Calculated properties

- F-43m ZnSe with [Sb_Se] = 1.4×10²¹ cm⁻³ (6.25% of Se sites), periodically repeated neutral dopants, lattice constants fixed at the undoped r2SCAN values, no SOC: HSE06 on r2SCAN geometries (remark: not checked against measurements; its carriers are neither clearly free nor bound; the valence band edge is ill-defined) computed mean position of the minority-spin Sb p level in the band gap with respect to the valence band top 0.42 eV, computed bottom of the minority-spin Sb p level in the gap above the valence band edge 0.23 eV, computed top of the spin-minority Sb p states within the gap relative to the valence band maximum 0.57 eV, occupancy of the minority-spin in-gap Sb p level 68 %, Sb-projected weight of the minority-spin Sb p level within the bandgap 42 %